Calculated properties

compound, space group, functional, result
CoCu, P-3m1, PET-OMat-S (machine-learned potential), elastic constant C44 54.87 GPa; Poisson's ratio (Hill average) 0.318; longitudinal speed of sound in a polycrystal 5.337 km/s; transverse speed of sound in a polycrystal 2.759 km/s; elastic Debye temperature 409.6 K
La2YBiO4Te2, Amm2, r²SCAN, transverse speed of sound in a polycrystal 2.097 km/s; elastic Debye temperature 253.1 K
BaBi2, P2_1/m, r²SCAN, volume 38 Å³ per atom
AlGaSnBi2, P4/nmm, r²SCAN-L, density of states within about 0.4 eV of the Fermi level 0.533 states/eV per atom